Longitudinal speed of sound: calculated and measured

### Be4B (P4/nmm)
| source | value | notes |
|---|---|---|
| DFT-r2SCAN | 13.4 km/s | calculated |
| expt. | 12.75 km/s | ceramic, contains BeO and BeB2 impurities and some porosity |
| expt. | 12.42 km/s | ceramic, 1.5% voids |

### Mn3Al2Si3O12 garnet
| source | value | notes |
|---|---|---|
| r2SCAN+U | 8.54 km/s | calculated |
| expt. | 8.414 km/s | garnet, 298 K, Hill average from single-crystal constants, resonance |

### fcc Th
| source | value | notes |
|---|---|---|
| r2SCAN, from the elastic constants | 3.05 km/s | calculated |
| DFT-r2SCAN | 3.04 km/s | calculated |
| expt. | 2.849 km/s | - |
| expt. | 2.862 km/s | cubic, 0 K |
| expt. | 2850 m/s, or 2.85 km/s | fcc |

### rock-salt CaO (Fm-3m)
| source | value | notes |
|---|---|---|
| DFT-PBEsol | 8.067 km/s | calculated |
| vdW-DF2 | 7.97 km/s | calculated |
| revTPSS | 8.01 km/s | calculated |
| DFT (LDA) | 8.294 km/s | calculated |
| DFT-HSE06 | 8.115 km/s | calculated |
| rev-vdW-DF2 | 8.03 km/s | calculated |
| DFT-r2SCAN | 8.226 km/s | calculated |
| DFT-PBE | 7.882 km/s | calculated |
| expt. | 8.155 km/s | rock salt, 298 K, Hill average of single-crystal constants, ultrasonic pulse |
| expt. | 8.15 km/s | rock salt, polycrystal |
| expt. | 8.094 km/s | 300 K, isotropic average from elastic moduli |